DFT results

Task: estimate the HSE06 result for Pd₂CuF₆ (space group #14).
Answer: theoretical energy band gap 3.23 eV

Q: What does r2SCAN+rVV10 give for Sn₃O₂ (space group #67)?
A: The theoretical energy band gap is 0.00 eV.

Q: What does r2SCAN give for HgMg₆O₈ (space group #225)?
A: The theoretical energy band gap is 0.37 eV.

Q: What does G0W0 with spin-orbit coupling give for barium zirconium selenide (BaZrSe₃) (space group #62)?
A: The theoretical energy band gap is 1.47 eV.

Task: estimate the r2SCAN+rVV10 result for Co2Sc2Se5 (space group C2/m).
Answer: theoretical energy band gap 0.81 eV

Task: estimate the r2SCAN+rVV10 result for Sc4Se5 (space group P21/c).
Answer: theoretical energy band gap 0.00 eV

Q: What does r2SCAN give for AlNiGe₂ (space group #156)?
A: The theoretical energy band gap is 0.00 eV.

Task: estimate the r2SCAN+rVV10 result for InGa3Se6 (space group P1).
Answer: theoretical energy band gap 1.43 eV

Q: What does r2SCAN give for InMo3N5 (space group P31m)?
A: The theoretical energy band gap is 0.00 eV.

Task: estimate the r2SCAN result for P2SeS4 (space group I-4).
Answer: theoretical energy band gap 2.00 eV

Q: What does HSE06 give for NaRuO3 (space group R-3c)?
A: The theoretical energy band gap is 1.44 eV.

Task: estimate the HSE06 result for IrFe₃O₆ (space group #206).
Answer: theoretical energy band gap 1.97 eV

Q: What does HSE06 give for tungsten dioxide (WO₂) (space group #60)?
A: The theoretical energy band gap is 0.00 eV.

Task: estimate the HSE06 result for aluminum thiophosphate (AlPS₄) (space group #82).
Answer: theoretical energy band gap 3.50 eV

Task: estimate the r2SCAN result for indium antimonate (InSbO₄) (space group #60) (spin-paired calculation).
Answer: theoretical energy band gap 1.73 eV

Task: estimate the r2SCAN result for InMo2N3 (space group R-3m).
Answer: theoretical energy band gap 0.00 eV